Simulation summary

Formula & Case & Functional & Remark & Result \\
\hline
unsupported (001) nanosheet comprising 5 cationic layers of antipolar Pbca-Hf$_{0.5}$Zr$_{0.5}$O$_2$ & bare slab with cations ordered in alternating Hf and Zr planes, Miller indices for a 10.0 × 5.2 × 5.1 Å cell & r2SCAN+rVV10 & not checked against measurements & spacing between cation layers 1 and 2 (counted from the surface, mean of both faces) 2.490 Å; spacing between cation layers 2 and 3 (counted from the surface, mean of both faces) 2.532 Å \\
unsupported 8-cation-layer (101) slab cleaved from ferroelectric o-ZrO$_2$ (Pca21) & spontaneous polarization along c, positive termination gains 1 F⁻ and negative termination gains 1 H⁺, both per 37 Å² & r2SCAN+rVV10 & not checked against measurements & spacing between cation layers 1 and 2 (counted from the polarization's positive face) 1.674 Å; spacing between cation layers 2 and 3 (counted from the polarization's positive face) 1.839 Å; spacing between cation layers 3 and 4 (counted from the polarization's positive face) 1.829 Å; spacing between cation layers 4 and 5 (counted from the polarization's positive face) 1.839 Å; spacing between cation layers 5 and 6 (counted from the polarization's positive face) 1.797 Å; spacing between cation layers 6 and 7 (counted from the polarization's positive face) 1.923 Å \\
free-standing (100) film of 6 cation layers cut from body-centred tetragonal (P42/mnm) GaN & 5.5 × 5.5 × 3.2 Å cell setting, 2×1 lateral supercell, uptake of 2 H$_2$O per 35 Å² of each surface & r2SCAN+rVV10 & not checked against measurements & spacing between cation layers 1 and 2 (counted from the surface, mean of both faces) 2.721 Å; spacing between cation layers 2 and 3 (counted from the surface, mean of both faces) 2.729 Å; spacing between cation layers 3 and 4 (counted from the surface, mean of both faces) 2.730 Å \\
freestanding (001)-oriented monoclinic HfO$_2$ (P21/c) thin film with a thickness of 3 cation layers & without adsorbed species & r2SCAN+rVV10 & not checked against measurements; it may have no barrier to the lower form; only metastable & spacing between cation layers 1 and 2 (counted from the face with the higher vacuum level) 2.639 Å; spacing between cation layers 2 and 3 (counted from the face with the higher vacuum level) 2.612 Å \\
freestanding rutile-type TiO$_2$ (P42/mnm) nanosheet with (110) faces and a thickness of 4 cation layers & pristine surfaces, ε$_{biaxial}$ = +2% & r2SCAN+rVV10 & not checked against measurements & spacing between cation layers 1 and 2 (counted from the surface, mean of both faces) 3.237 Å; spacing between cation layers 2 and 3 (counted from the surface, mean of both faces) 3.286 Å \\
a free-standing (100) film of 6 cation layers cut from θ (C2/m) Al2O3 & indexed on a 11.8 × 2.9 × 5.6 Å cell, 2×1 cell, with 2 × (O replaced by 2 F) on each face per 33 Å² cell & r2SCAN+rVV10 & not checked against measurements & spacing between cation layers 1 and 2 (counted from the surface, mean of both faces) 2.868 Å; spacing between cation layers 2 and 3 (counted from the surface, mean of both faces) 2.863 Å; spacing between cation layers 3 and 4 (counted from the surface, mean of both faces) 2.842 Å \\